Task: estimate the DFT-PBEsol result for a P_Sb⁰ center in rhombohedral Al₇P₄Sb₃ (space group R3) (42-atom supercell, referenced to the pure elements).
Answer: defect formation energy -0.8 eV

Task: estimate the DFT-PBEsol result for a neutral Li vacancy in antifluorite Li2S (space group Fm-3m) (48-atom cell, S-rich).
Answer: defect formation energy 1.4 eV

Task: estimate the DFT-r2SCAN result for a Rh_Hf⁰ center in tetragonal Rh₂IrHf (space group P4/mmm) (32-atom supercell, referenced to the pure elements).
Answer: defect formation energy 3.5 eV

Task: estimate the r²SCAN+SOC result for a V_Pt⁰ center (5-fold site) in tetragonal AuPt₃Sr₂Ge₄ (space group P4̄m2) (30-atom supercell, referenced to the pure elements) (remark: doubtful: it includes the strain energy of another functional's geometry).
Answer: defect formation energy 2.3 eV